Simulation summary

Formula	System	Functional	Remark	net Ir growth per cycle at 100 °C [atoms/nm²]
AB-type thermal ALD of Ir on the Ir(100) surface (A = Ir(hfac)(CO)2, B = H2O)	doses: 10 Pa for 2 s then 100 Pa for 10 s, with 5 s purges, hfac: hexafluoroacetylacetonate	a mean-field microkinetic model on optB88-vdW//rev-vdW-DF2 (worse than guessing on published processes)	this model missed its lab check; the model has no sink for the precursor's carbon, so any that stays limits growth; no growth of Ir, with solid C favoured; that may be false, as this functional puts deposition too far uphill	0.018